DFT results

- Na7LiB4O10 in P1: MACE-MPA-0 (machine-learned potential) K0 46 GPa
- tetragonal AgGaS2, neutral Ag vacancy (V_{Ag}), calculated in a cell of 32 atoms: r2SCAN average outward movement of the atoms coordinating the defect site -0.128 angstrom, largest atomic shift in the host crystal 0.140 angstrom
- FeCl2 in R-3m, No. 166, isolated sheet, 2 layers thick: rev-vdW-DF2 DOS near EF (about ±0.2 eV) 0.803 states/eV per atom, near-EF spin polarization -100 %, largest atomic spin magnetic moment 3.498 μB
- ScBiAlGaO6 in R3, No. 146: WC theoretical band gap Eg 2.93 eV
- CuZnO2 in P3m1, No. 156, O-site F (F_{O}) (next to 3 Cu and 1 Zn), 1 out of 18: PBEsol lattice parameter a 3.200 angstrom, lattice parameter c 5.265 angstrom, mean dopant-site bond length (CN = 4) 2.212 angstrom, change in average atomic volume 1.311 %
- ordered Mg0.25Zn0.75O(010) surface in Amm2, No. 38, 7.9 Å thick film: SevenNet-0 (machine-learned potential) E_surf 2.42 J m⁻²
- La5Y3O8H8 in P-4m2, No. 115: vdW-DF-cx (remark: doubtful: it includes the strain energy of another functional's geometry) LaOH–YOH mixing energy (P4/nmm endmembers as reference) 19.77 meV per atom
- rock-salt AgCl(001) surface, 8.2 Å thick film: HSE06@PBE CBM depth below vacuum 4.05 eV; vs experiment: AgCl (Fm-3m): electron affinity = 3 eV
- YScIn2Al2N6 in C2, No. 5: rSCAN (remark: doubtful: it includes the strain energy of another functional's geometry) ScInAlN3–YInAlN3 mixing energy (Imm2 endmembers as reference) 5.319 meV per atom
- θ-TaN(11-20) surface, 7.3 Å thick film: LDA DOS near EF (about ±0.2 eV) 0.523 states/eV per atom
- 1T-HfSe2 in P-3m1, sheet, 2 layers: revPBE ionization potential (IP) 5.50 eV
- TiMoN in I41md: r2SCAN theoretical band gap Eg 0.00 eV